DFT results

According to r2SCAN meta-GGA, MnLiK2P2 (space group #72) has a resistivity × MFP, worst axis of 346 ×10⁻¹⁶ Ω m² and a spin polarization P of the electric current of 100 %.
According to r2SCAN+U shifted to the HSE06 gap, MnBiCa2O6 (space group #11) has a theoretical offset of the absorption onset above the band gap of 0.38 eV, a direct absorption onset at α = 10 μm⁻¹ of 2.70 eV and a limiting efficiency of a 0.5-micrometre-thick solar cell based on the direct absorption spectrum of 17.9 %.
According to r2SCAN meta-GGA, CoTa3 (space group #223) has a Ta–Ta nearest-neighbor distance of 2.53 Å and a d_NN(Ta–Co) of 2.83 Å.
At the r2SCAN meta-GGA level, CmBN2 (space group #167) shows a d_NN(B–N) of 1.46 Å and a minimum Cm–N interatomic distance of 2.48 Å.
At the r2SCAN meta-GGA level, Zn9AuRu2 (space group #123) shows an Im ε_inter at ħω = 0.5 eV of 49, an Im ε_inter at ħω = 0.75 eV of 41, an Im ε_inter at ħω = 1 eV of 32, an Im ε_inter at ħω = 1.25 eV of 38, an Im ε_inter at ħω = 1.5 eV of 32 and an Im ε_inter at ħω = 2 eV of 18.
At the r2SCAN+rVV10 level, CsRbS2H2 (space group #6) shows an electron effective mass m_n* (density of states) of 0.43 m_0, an effective conduction band density of states (300 K) of 7e+18 cm^-3, a ΔE to next CB of 0.26 eV, an effective mass (holes) of 1.8 m_0, a hole DOS effective mass of 2.6 m_0 and an effective DOS N_v (T = 300 K) of 1.1e+20 cm^-3.
At the r2SCAN+rVV10 level, PaYPb2S6 (space group #146) shows a volume per atom of 26.8 A^3/atom.
At the r2SCAN+U level, rubidium vanadium(III) pyrophosphate (RbVP2O7) (space group #14) shows a m_h* along b of 22 m_0 and a hole mass 2° off the ab-plane normal of 28 m_0.
At the r2SCAN+rVV10 level, MgAgTl2Br5 (space group #36) shows a volume per atom of 29.1 A^3/atom.
According to r2SCAN shifted to the HSE06 gap, CuAg5F8 (space group #82) has a theoretical offset of the absorption onset above the band gap of 0.34 eV, a direct absorption onset at α = 10 μm⁻¹ of 1.87 eV and a limiting efficiency of a 0.5-micrometre-thick solar cell based on the direct absorption spectrum of 20.2 %.
At the r2SCAN meta-GGA level, SrCaMg (space group I4mm) shows a ⟨V_Bader⟩(Sr) of 29.1 Å^3, a ⟨V_Bader⟩(Ca) of 30.0 Å^3 and a ⟨V_Bader⟩(Mg) of 58.9 Å^3.
At the r2SCAN meta-GGA level, TiV2Pd (space group Ama2) shows an elastic modulus c11 of 303 GPa, an elastic modulus c12 of 91.3 GPa, an elastic modulus c13 of 87.6 GPa, an elastic modulus c22 of 234 GPa, an elastic modulus c23 of 104 GPa and an elastic modulus c33 of 231 GPa.
According to r2SCAN meta-GGA, CdAgLaAs2 (space group #156) has a formation energy of -0.84 eV/atom.
According to r2SCAN+rVV10, PuTl2TeSe4 (space group #10) has a d_NN(Pu–Se) of 2.79 Å, a d_NN(Te–Se) of 2.84 Å and a d_NN(Tl–Se) of 3.11 Å.
At the r2SCAN meta-GGA level, Ag4SiS4 (space group #5) shows a ⟨V_Bader⟩(Ag) of 19.5 Å^3, a ⟨V_Bader⟩(Si) of 5.8 Å^3 and a ⟨V_Bader⟩(S) of 25.4 Å^3.
According to r2SCAN meta-GGA, Sn2ZnAu6 (space group #65) has a ⟨V_Bader⟩(Au) of 21.6 Å^3, a ⟨V_Bader⟩(Zn) of 11.9 Å^3 and a ⟨V_Bader⟩(Sn) of 19.2 Å^3.
At the r2SCAN+rVV10 level, the 121Sb Mössbauer spectrum of Th5GeSb4 (space group I4/m) shows an isomer shift at Sb nuclei (InSb standard) of 1.38 mm/s, a Mössbauer quadrupole coupling of antimony of -1.18 mm/s, a principal component of the electric field gradient at the antimony site of 2.69 ×10²¹ V/m² and a η_Q(Sb) of 0.10.
At the r2SCAN meta-GGA level, Zn2CuPtMg2Sc2 (space group #115) shows an occupation n_3d per Zn atom of 10 and a centre of gravity of the occupied Zn 3d states with respect to the Fermi energy of -7.46 eV.
At the r2SCAN meta-GGA level, AuIrS2O8 (space group #12) shows an average QTAIM charge of Au of 0.68 e, an average QTAIM charge of Ir of 1.68 e, an average QTAIM charge of S of 4.07 e and an average QTAIM charge of O of -1.31 e.
At the r2SCAN meta-GGA level, Sn3Pt2MgBa2 (space group #8) shows an absorptive part ε_2 of the interband dielectric function averaged from 800 to 2500 nm of 34.
At the r2SCAN meta-GGA level, SmSr2SbO6 (space group #14) shows an occupation n_5d per Sm atom of 1.3, a normalized first moment of the occupied Sm 5d projected density of states about the VBM of -2.13 eV, an occupation n_5s per Sb atom of 0.7, a normalized first moment of the occupied Sb 5s projected density of states about the VBM of -6.95 eV, an occupation n_5p per Sb atom of 1.1 and a normalized first moment of the occupied Sb 5p projected density of states about the VBM of -3.76 eV.
According to r2SCAN meta-GGA, AgFe2Sc8 (space group #44) has an elastic modulus c11 of 114 GPa, an elastic modulus c12 of 38.7 GPa, an elastic modulus c13 of 45.2 GPa, an elastic modulus c22 of 111 GPa, an elastic modulus c23 of 46.6 GPa and an elastic modulus c33 of 105 GPa.
At the r2SCAN meta-GGA level, ZnPt3Co2 (space group #123) shows an occupation n_3d per Co atom of 7.6, a centre of gravity of the occupied Co 3d states with respect to the Fermi energy of -2.75 eV, an occupation n_5d per Pt atom of 9.1, a centre of gravity of the occupied Pt 5d states with respect to the Fermi energy of -3.64 eV, an occupation n_3d per Zn atom of 10 and a centre of gravity of the occupied Zn 3d states with respect to the Fermi energy of -7.50 eV.
According to r2SCAN meta-GGA, GaZnMn4C2 (space group #187) has a formation energy of -0.13 eV/atom.
According to r2SCAN meta-GGA, V4C2SbS (space group #187) has a plasma energy ħω_p of 2.84 eV, a root mean square (RMS) electron velocity on the Fermi surface of 2.47 ×10⁵ m/s, a λ × ρ_0 of 17.0 ×10⁻¹⁶ Ω m², a smallest intraband plasma frequency of 2.03 eV, a maximum plasma frequency of 3.17 eV and a ρ × λ (best axis) of 13.9 ×10⁻¹⁶ Ω m².
According to r2SCAN+SOC, PdSrF6 (space group #166) has a r2SCAN-calculated gap including spin-orbit effects of 2.44 eV.
At the r2SCAN meta-GGA level, Ti4Ta2Ga3C3 (space group C2/c) shows an occupation n_4p per Ga atom of 2.3, a centre of gravity of the occupied Ga 4p states with respect to the Fermi energy of -2.82 eV, an occupation n_2p per C atom of 3.3 and a centre of gravity of the occupied C 2p states with respect to the Fermi energy of -4.10 eV.
At the r2SCAN meta-GGA level, MgAgAl4 (space group C2/m) shows an Im ε_inter at ħω = 3 eV of 9.7 and an Im ε_inter at ħω = 5 eV of 1.9.
According to r2SCAN meta-GGA, YbSi2O2N2 (space group #1) has a volume per atom of 12.1 A^3/atom.
At the r2SCAN meta-GGA level, CdRb2H4 (space group #62) shows a ⟨V_Bader⟩(Rb) of 29.7 Å^3, a ⟨V_Bader⟩(Cd) of 24.8 Å^3 and a ⟨V_Bader⟩(H) of 14.7 Å^3.
At the r2SCAN meta-GGA level, Y8P3S4 (space group C2/m) shows an elastic modulus c11 of 209 GPa, an elastic modulus c12 of 29.4 GPa, an elastic modulus c13 of 30.9 GPa, an elastic modulus c22 of 202 GPa, an elastic modulus c23 of 32.1 GPa and an elastic modulus c33 of 200 GPa.
According to r2SCAN meta-GGA, Zn5Rh6Mo (space group #65) has an ε_1 at 633 nm of 5.3 and an imaginary permittivity ε″ at 633 nm of 33.